Calculated properties

hydroxylated bixbyite Y₂O₃(111) (3.1 bridging OH nm⁻²) after exchange of 3.1 OH nm⁻² for Cl, in-plane supercell area: 1.94 nm2 by r²SCAN+rVV10 → E_HOMO of the slab's top half (vs. vacuum level) -6.89 eV, LUMO energy of the top half of the slab with respect to the vacuum level -2.29 eV
free-standing Hf₀.₅Zr₀.₅O₂ slab (parent phase: antipolar orthorhombic Pbca, orientation: (100), cation layers: 6), -1.5% equibiaxial strain, adsorbate-free, plane-by-plane Hf/Zr alternation, hkl relative to a 10.0 × 5.2 × 5.1 Å cell by r²SCAN+rVV10 (remark: not checked against measurements) → avg. bond length (cation layer no. 1 from the higher-vacuum-level surface) 2.066 Å, avg. bond length (cation layer no. 2 from the higher-vacuum-level surface) 2.098 Å, avg. bond length (cation layer no. 3 from the higher-vacuum-level surface) 2.131 Å, avg. bond length (cation layer no. 4 from the higher-vacuum-level surface) 2.133 Å, avg. bond length (cation layer no. 5 from the higher-vacuum-level surface) 2.126 Å, avg. bond length (cation layer no. 6 from the higher-vacuum-level surface) 2.081 Å